First-principles data

Compound	Space group	System	Method	Remark	Result
0.5 ML O(3-fold hollow)/Mo(110)-(2×1)	-	Cl atom (bonded to W, and to 2 Mo of the surface) of intact adsorbed WCl5, surface coverage 0.89 nm⁻²	r²SCAN on r²SCAN+rVV10 geometries	partly dissociated, with a bond stretched by over 18%; at best metastable, as a reacted form is lower; may include a change of magnetic state	net Bader charge of the core-ionized chlorine atom, core-hole charge included -0.04 e; ΔN_Bader of the adsorbate (core-hole state minus ground state, overestimates charge transfer) 0.58
β-Si3N4(0001) carrying 6.0 F nm⁻² and 6.0 NH nm⁻²	-	Cl atom (bonded to Ta; Cl-Ta 2.24 Å) of intact adsorbed TaCl5, surface coverage 0.67 nm⁻²	r²SCAN on r²SCAN+rVV10 geometries	-	Bader charge on Cl in the ground state -0.45 e; net Bader charge of the core-ionized chlorine atom, core-hole charge included 0.15 e; ΔN_Bader of the adsorbate (core-hole state minus ground state, overestimates charge transfer) 0.09
SiO2 (amorphous, 4.1 surface F per nm²)	-	Cl atom (bonded to Al; one of 3 alike) of intact adsorbed AlCl3, surface coverage 0.69 nm⁻²	r²SCAN on r²SCAN+rVV10 geometries	one small patch, and a learned potential made the glass; the surface is metastable, as it has a lower form	Bader charge on Cl in the ground state -0.79 e; net Bader charge of the core-ionized chlorine atom, core-hole charge included 0.03 e; ΔN_Bader of the adsorbate (core-hole state minus ground state, overestimates charge transfer) 0.06; spread of initial-state Cl 2p3/2 binding-energy shifts over like sites (maximum minus minimum) 0.16 eV
AlN(10-10), with one OH on each top Al and one H on each top N	-	Cl atom (bonded to Al; accepting an H bond from O; one of 3 alike) of intact adsorbed AlCl3, coverage 1.08 per nm²	r²SCAN on r²SCAN+rVV10 geometries	the surface is metastable, as it has a lower form; a bond of the surface opens	Bader charge on Cl in the ground state -0.81 e; net Bader charge of the core-ionized chlorine atom, core-hole charge included 0.02 e; ΔN_Bader of the adsorbate (core-hole state minus ground state, overestimates charge transfer) 0.11; spread of initial-state Cl 2p3/2 binding-energy shifts over like sites (maximum minus minimum) 0.28 eV
clean TiN(100)	-	Cl atom (bonded to Ti of the surface; one of 2 alike) of intact adsorbed GaCl3, surface coverage 0.86 nm⁻²	r²SCAN on r²SCAN+rVV10 geometries	partly dissociated, with a bond stretched by over 18%; at best metastable, as a reacted form is lower	Bader charge on Cl in the ground state -0.69 e; net Bader charge of the core-ionized chlorine atom, core-hole charge included -0.04 e; ΔN_Bader of the adsorbate (core-hole state minus ground state, overestimates charge transfer) 0.45
Ge(100)-(2×1) with two H atoms per dimer, one at each end	-	Cl atom (bonded to Ge of the surface; one of 2 alike) of reacted Cl2 (split into 2 × Cl (on Ge)), surface coverage 0.78 nm⁻²	r²SCAN on r²SCAN+rVV10 geometries	other products may be lower	Bader charge on Cl in the ground state -0.58 e; net Bader charge of the core-ionized chlorine atom, core-hole charge included 0.07 e; ΔN_Bader of the adsorbate (core-hole state minus ground state, overestimates charge transfer) 0.32
β-Ga2O3 (010) surface without adsorbates	-	Cl atom (bonded to Ga of the surface) of reacted AlCl3 (split into AlCl2 (on Ga and O) and Cl (on Ga)), surface coverage 0.73 nm⁻²	r²SCAN on r²SCAN+rVV10 geometries	the surface is metastable, as it has a lower form; other products may be lower	Bader charge on Cl in the ground state -0.58 e; net Bader charge of the core-ionized chlorine atom, core-hole charge included 0.12 e; ΔN_Bader of the adsorbate (core-hole state minus ground state, overestimates charge transfer) 0.28
hydroxyl-terminated wurtzite ZnO(0001) with bridging OH at a surface density of 5.6 nm⁻²	-	Cl atom (bonded to 2 Zn of the surface; accepting an H bond from O) of reacted HCl (split into Cl (on Zn) and H (on O)), surface coverage 0.92 nm⁻²	r²SCAN on r²SCAN+rVV10 geometries	the slab has an unscreened polarization field; other products may be lower	Bader charge on Cl in the ground state -0.71 e; net Bader charge of the core-ionized chlorine atom, core-hole charge included 0.01 e; ΔN_Bader of the adsorbate (core-hole state minus ground state, overestimates charge transfer) 0.28
2H-molybdenum disulfide	P63/mmc	complex of substitutional C on the S site and substitutional Cl on the S site (C_{S}–Cl_{S}), 2H polytype, at the measured lattice, charge -1, atom: Cl with 3 Mo at 2.56 Å, 1 C at 2.81 Å and 8 S at 3.19 to 3.30 Å, part of the defect	r2SCAN	-	ground-state Bader charge of Cl -0.52 e
hydroxylated MgO(111) (13.1 bridging OH/nm²)	-	Cl atom (in Cl3Ti; bonded to Ti; accepting an H bond from O; Cl-Ti 2.29 Å; one of 2 alike) of the adsorbed product of the step O-H* + TiCl4 → O-TiCl3* + HCl, surface coverage 1.09 nm⁻²	r²SCAN on r²SCAN+rVV10 geometries	the product may have lower forms	Bader charge on Cl in the ground state -0.61 e; net Bader charge of the core-ionized chlorine atom, core-hole charge included 0.07 e; ΔN_Bader of the adsorbate (core-hole state minus ground state, overestimates charge transfer) 0.24
O-covered Ir(111) (0.25 ML, fcc sites, 2×2)	-	Cl atom (bonded to Ir of the surface) of reacted MoCl5 (split into Cl4Mo (on Ir and O) and Cl (on Ir)), surface coverage 0.98 nm⁻²	r²SCAN on r²SCAN+rVV10 geometries	other products may be lower	Bader charge on Cl in the ground state -0.36 e; net Bader charge of the core-ionized chlorine atom, core-hole charge included 0.07 e; ΔN_Bader of the adsorbate (core-hole state minus ground state, overestimates charge transfer) 0.66
bare monoclinic HfO2(001)	-	Cl atom (bonded to Zr, and to Hf of the surface; one of 2 alike) of intact adsorbed ZrCl4, coverage 0.95 per nm²	r²SCAN on r²SCAN+rVV10 geometries	the surface is metastable, as it has a lower form; partly dissociated, with a bond stretched by over 18%; a bond of the surface opens	Bader charge on Cl in the ground state -0.64 e; net Bader charge of the core-ionized chlorine atom, core-hole charge included 0.05 e; ΔN_Bader of the adsorbate (core-hole state minus ground state, overestimates charge transfer) 0.22; spread of initial-state Cl 2p3/2 binding-energy shifts over like sites (maximum minus minimum) 0.22 eV
clean NiSi(010) slab (Miller indices referred to the Pnma cell with b shortest)	-	Cl atom (bonded to Ga, and to Ni of the surface) of intact adsorbed GaCl3, surface coverage 0.89 nm⁻²	r²SCAN on r²SCAN+rVV10 geometries	the thin slab distorts; the surface is metastable, as it has a lower form; partly dissociated, with a bond stretched by over 18%; at best metastable, as a reacted form is lower	Bader charge on Cl in the ground state -0.57 e; net Bader charge of the core-ionized chlorine atom, core-hole charge included -0.01 e; ΔN_Bader of the adsorbate (core-hole state minus ground state, overestimates charge transfer) 0.60
bare Al(111) surface	-	Cl atom (bonded to Mo) of intact adsorbed MoCl5, surface coverage 0.91 nm⁻²	r²SCAN on r²SCAN+rVV10 geometries	may be in another magnetic state; a charge-transfer final state, so the main line may lie higher	net Bader charge of the core-ionized chlorine atom, core-hole charge included 0.01 e; ΔN_Bader of the adsorbate (core-hole state minus ground state, overestimates charge transfer) 0.83